According to r2SCAN+rVV10, TlBr<sub>2</sub> [Pnna] has an electron density of states mass of 0.62 m_e, an effective density of conduction states at 300 K of 1.2e+19 per cm³, a distance to the next conduction band of 0.11 eV, a hole mass of 2.9 m_e, a hole density of states mass of 3.8 m_e and an effective density of valence states at 300 K of 1.9e+20 per cm³. According to r2SCAN, LuScO<sub>3</sub> [Pnma] has an electron density of states mass of 4.6 m_e, an effective density of conduction states at 300 K of 2.5e+20 per cm³, a distance to the next conduction band of 0.00 eV, a hole mass of 2.5 m_e, a hole density of states mass of 4.7 m_e and an effective density of valence states at 300 K of 2.6e+20 per cm³. At the r2SCAN+U level, RbMn<sub>4</sub>(PO<sub>4</sub>)<sub>3</sub> [Pnnm] shows an electron density of states mass of 0.53 m_e, an effective density of conduction states at 300 K of 9.5e+18 per cm³, a distance to the next conduction band of its spin of 0.28 eV, a hole mass of 5.9 m_e, a hole density of states mass of 5.6 m_e and an effective density of valence states at 300 K of 3.3e+20 per cm³. At the r2SCAN+U level, SrFe(SeO<sub>4</sub>)<sub>2</sub> [P-1] shows an electron density of states mass of 0.31 m_e, an effective density of conduction states at 300 K of 4.4e+18 per cm³, a distance to the next conduction band of its spin of 1.31 eV, a distance to the conduction bottom of the other spin of 0.15 eV, a hole mass of 20 m_e and a hole density of states mass of 13 m_e. At the r2SCAN+rVV10 level, SrHAt [P4/nmm] shows an electron density of states mass of 0.70 m_e, an effective density of conduction states at 300 K of 1.5e+19 per cm³, a distance to the next conduction band of 0.00 eV, a hole mass of 0.62 m_e, a hole density of states mass of 0.80 m_e and an effective density of valence states at 300 K of 1.8e+19 per cm³. According to r2SCAN+U, Ba<sub>2</sub>MnB<sub>6</sub>O<sub>12</sub> [R-3] has an electron density of states mass of 0.34 m_e, an effective density of conduction states at 300 K of 5.1e+18 per cm³, a distance to the next conduction band of its spin of 0.88 eV, a distance to the conduction bottom of the other spin of 0.10 eV, a hole mass of 6.0 m_e and a hole density of states mass of 6.1 m_e. At the r2SCAN level, Ag<sub>2</sub>S [Cmcm] shows an electron density of states mass of 0.52 m_e, an effective density of conduction states at 300 K of 9.3e+18 per cm³, a distance to the next conduction band of 0.13 eV, a hole mass of 0.62 m_e, a hole density of states mass of 3.2 m_e and an effective density of valence states at 300 K of 1.4e+20 per cm³. When Ag2S (α, monoclinic, P21/c) is measured, the hole mass is 7.8 m_e (density-of-states). According to r2SCAN, Nb<sub>2</sub>Rh<sub>2</sub>InBi [I-42d] has an electron density of states mass of 0.53 m_e, an effective density of conduction states at 300 K of 9.8e+18 per cm³, a distance to the next conduction band of 0.00 eV, a hole mass of 0.46 m_e, a hole density of states mass of 0.83 m_e and an effective density of valence states at 300 K of 1.9e+19 per cm³. At the r2SCAN+U level, SmFeGe<sub>2</sub>O<sub>7</sub> [P2<sub>1</sub>/c] shows an electron density of states mass of 23 m_e, an effective density of conduction states at 300 K of 2.7e+21 per cm³, a distance to the next conduction band of its spin of 0.00 eV, a hole mass of 19 m_e, a hole density of states mass of 14 m_e and an effective density of valence states at 300 K of 1.4e+21 per cm³. At the r2SCAN+rVV10 level, C<sub>9</sub>H<sub>8</sub>BrN<sub>3</sub>O [P-1] shows an electron density of states mass of 8.0 m_e, an effective density of conduction states at 300 K of 5.7e+20 per cm³, a distance to the next conduction band of 0.02 eV, a hole mass of 17 m_e, a hole density of states mass of 13 m_e and an effective density of valence states at 300 K of 1.1e+21 per cm³. According to r2SCAN, LaAlO<sub>3</sub> [P-1] has an electron density of states mass of 0.89 m_e, an effective density of conduction states at 300 K of 2.1e+19 per cm³, a distance to the next conduction band of 0.23 eV, a hole mass of 7.2 m_e, a hole density of states mass of 8.8 m_e and an effective density of valence states at 300 K of 6.6e+20 per cm³. According to r2SCAN, AgIn(SeO4)2 [R-3] has an electron density of states mass of 0.38 m_e, an effective density of conduction states at 300 K of 5.9e+18 per cm³, a distance to the next conduction band of 2.35 eV, a hole mass of 4.4 m_e, a hole density of states mass of 14 m_e and an effective density of valence states at 300 K of 1.3e+21 per cm³. At the r2SCAN level, Cs2TlIn3F12 [R-3m] shows an electron density of states mass of 2.3 m_e, an effective density of conduction states at 300 K of 8.7e+19 per cm³, a distance to the next conduction band of 1.69 eV, a hole mass of 12 m_e, a hole density of states mass of 18 m_e and an effective density of valence states at 300 K of 1.9e+21 per cm³. According to r2SCAN, La2MgSnO6 [R-3] has an electron density of states mass of 1.6 m_e, an effective density of conduction states at 300 K of 5.2e+19 per cm³, a distance to the next conduction band of 0.00 eV, a hole mass of 2.1 m_e, a hole density of states mass of 8.1 m_e and an effective density of valence states at 300 K of 5.8e+20 per cm³. According to r2SCAN+rVV10, AgHgSBr [Pmma] has an electron density of states mass of 0.33 m_e, an effective density of conduction states at 300 K of 4.7e+18 per cm³, a distance to the next conduction band of 0.89 eV, a hole mass of 1.8 m_e, a hole density of states mass of 3.9 m_e and an effective density of valence states at 300 K of 2e+20 per cm³. At the r2SCAN+rVV10 level, Na3LaPu2Te6 [C2/m] shows an electron density of states mass of 10 m_e, an effective density of conduction states at 300 K of 8.2e+20 per cm³, a distance to the next conduction band of its spin of 0.00 eV, a distance to the conduction bottom of the other spin of 0.97 eV, a hole mass of 0.49 m_e and a hole density of states mass of 0.40 m_e. According to r2SCAN+U+rVV10, FePa<sub>6</sub>Cl<sub>15</sub> [I4/mmm] has an electron density of states mass of 15 m_e, an effective density of conduction states at 300 K of 1.4e+21 per cm³, a distance to the next conduction band of its spin of 0.00 eV, a hole density of states mass of 14 m_e, an effective density of valence states at 300 K of 1.3e+21 per cm³ and a distance to the next valence band of its spin of 0.04 eV. At the r2SCAN+rVV10 level, C<sub>4</sub>H<sub>6</sub>N<sub>4</sub>O<sub>2</sub> [Cmcm] shows an electron density of states mass of 1.9 m_e, an effective density of conduction states at 300 K of 6.5e+19 per cm³, a distance to the next conduction band of 0.04 eV, a hole mass of 1.8 m_e, a hole density of states mass of 1.8 m_e and an effective density of valence states at 300 K of 5.9e+19 per cm³. At the r2SCAN+U level, elpasolite-type (NH<sub>4</sub>)<sub>2</sub>NaFeF<sub>6</sub> shows an electron density of states mass of 32 m_e, an effective density of conduction states at 300 K of 4.6e+21 per cm³, a distance to the next conduction band of its spin of 0.00 eV, a hole mass of 11 m_e, a hole density of states mass of 10 m_e and an effective density of valence states at 300 K of 8.3e+20 per cm³. According to r2SCAN, HoHO [F-43m] has an electron density of states mass of 2.3 m_e, an effective density of conduction states at 300 K of 8.7e+19 per cm³, a distance to the next conduction band of 2.91 eV, a hole mass of 1.5 m_e, a hole density of states mass of 7.7 m_e and an effective density of valence states at 300 K of 5.4e+20 per cm³. At the r2SCAN+rVV10 level, C<sub>5</sub>H<sub>5</sub>Br<sub>2</sub>N [Pca2<sub>1</sub>] shows an electron density of states mass of 6.9 m_e, an effective density of conduction states at 300 K of 4.5e+20 per cm³, a distance to the next conduction band of 0.00 eV, a hole mass of 4.5 m_e, a hole density of states mass of 7.7 m_e and an effective density of valence states at 300 K of 5.4e+20 per cm³. At the r2SCAN level, Cr<sub>2</sub>(CN<sub>2</sub>)<sub>3</sub> [R-3c] shows an electron density of states mass of 4.4 m_e, an effective density of conduction states at 300 K of 2.3e+20 per cm³, a distance to the next conduction band of its spin of 0.00 eV, a distance to the conduction bottom of the other spin of 0.23 eV, a hole mass of 1.1 m_e and a hole density of states mass of 3.5 m_e. At the r2SCAN+rVV10 level, Ta<sub>3</sub>SBr<sub>4</sub>Cl<sub>3</sub> [P3m1] shows an electron density of states mass of 5.4 m_e, an effective density of conduction states at 300 K of 3.2e+20 per cm³, a distance to the next conduction band of 0.96 eV, a hole mass of 8.0 m_e, a hole density of states mass of 11 m_e and an effective density of valence states at 300 K of 9.6e+20 per cm³. According to r2SCAN, Cs<sub>2</sub>RbKF<sub>4</sub> [P2/m] has an electron density of states mass of 0.46 m_e, an effective density of conduction states at 300 K of 7.8e+18 per cm³, a distance to the next conduction band of 0.26 eV, a hole mass of 4.0 m_e, a hole density of states mass of 9.2 m_e and an effective density of valence states at 300 K of 7e+20 per cm³.